Simulation summary

2H-AsIn
functional: GFN1-xTB (tight binding)
elastic stiffness constant C44: 11.30 GPa
VRH Poisson's ratio: 0.373
empirical-model Hv: 2.216 GPa
polycrystalline longitudinal sound velocity: 3.599 km/s
transverse sound velocity vt of the polycrystalline aggregate: 1.618 km/s
θD from elastic constants: 178.7 K
measured: AsIn (F-43m): Poisson's ratio 0.3, Knoop hardness 330 kgf/mm² (298 K), longitudinal speed of sound 4.2 km/s, transverse speed of sound 2.35 km/s; AsIn (zincblende, F-43m): Debye temperature 251 K (calorimetric, low-temperature limit)

ordered Hg0.25Zn0.75S0.5Se0.5 in #156
functional: PET-OMAD-S (machine-learned potential)
incompressibility: 63 GPa

GeSi7C8 in P3m1, -1% uniaxial strain along [0001]
functional: r2SCAN+rVV10
hole effective mass mh* harmonically averaged over directions: 0.630 m_0
strain energy: 1.871 meV per atom
longitudinal stress in uniaxial tension (+) or compression (−): -5.680 GPa

ordered Al0.5In0.5N in #115
functional: DFT-r2SCAN
calculated VBM–CBM gap: 1.4 eV
measured: Al0.5In0.5N (alloy, wurtzite, P63mc): optical gap 2.56 eV (film, sputtered on sapphire, degenerate n-type 10^20-10^21 cm-3, Burstein-Moss shifted)